r2SCAN+rVV10 and r2SCAN run on Rb2PdTe2 in Immm finished: strongest infrared line = 196 cm-1, strongest infrared line's intensity = 92.3 km/mol, total infrared intensity = 241 km/mol, highest polar longitudinal frequency = 202 cm-1
r2SCAN meta-GGA run on MgZrNi2Sb2 in I-42d finished: strongest infrared line = 230 cm-1, strongest infrared line's intensity = 687 km/mol, total infrared intensity = 1675 km/mol, highest polar longitudinal frequency = 267 cm-1
r2SCAN meta-GGA run on Mg2SeS in R-3m finished: strongest infrared line = 207 cm-1, strongest infrared line's intensity = 1366 km/mol, total infrared intensity = 2070 km/mol, highest polar longitudinal frequency = 367 cm-1
r2SCAN meta-GGA run on Dy2GeO5 in C2/c finished: strongest infrared line = 529 cm-1, strongest infrared line's intensity = 603 km/mol, total infrared intensity = 5593 km/mol, highest polar longitudinal frequency = 864 cm-1
r2SCAN and HSE06 run on CoC4N6 in Pnnm finished: strongest infrared line = 2257 cm-1, strongest infrared line's intensity = 4587 km/mol, total infrared intensity = 6608 km/mol, highest polar longitudinal frequency = 2340 cm-1
r2SCAN+U and HSE06 run on Ca2V(HPO4)2(PO4)·H2O in C2/c finished: strongest infrared line = 3342 cm-1, strongest infrared line's intensity = 2346 km/mol, total infrared intensity = 20212 km/mol, highest polar longitudinal frequency = 3617 cm-1
r2SCAN+rVV10 and r2SCAN run on Ba3Al3P5 in R-3c finished: strongest infrared line = 365 cm-1, strongest infrared line's intensity = 792 km/mol, total infrared intensity = 6219 km/mol, highest polar longitudinal frequency = 464 cm-1
r2SCAN+rVV10 and r2SCAN run on AlAsSe3 in C2/m finished: strongest infrared line = 273 cm-1, strongest infrared line's intensity = 499 km/mol, total infrared intensity = 1216 km/mol, highest polar longitudinal frequency = 407 cm-1
r2SCAN+U and HSE06 run on Ag2Mn3V3O12 in C2/c finished: strongest infrared line = 746 cm-1, strongest infrared line's intensity = 3726 km/mol, total infrared intensity = 17858 km/mol, highest polar longitudinal frequency = 889 cm-1
r2SCAN meta-GGA run on KLiZnO2 in C2/m finished: strongest infrared line = 445 cm-1, strongest infrared line's intensity = 451 km/mol, total infrared intensity = 2040 km/mol, highest polar longitudinal frequency = 648 cm-1
r2SCAN meta-GGA run on potassium molybdate(VI) in C2/m finished: strongest infrared line = 833 cm-1, strongest infrared line's intensity = 731 km/mol, total infrared intensity = 2636 km/mol, highest polar longitudinal frequency = 912 cm-1
r2SCAN+rVV10 and PBEsol+U run on patronite vanadium tetrasulphide in C2/c finished: strongest infrared line = 367 cm-1, strongest infrared line's intensity = 105 km/mol, total infrared intensity = 248 km/mol, highest polar longitudinal frequency = 566 cm-1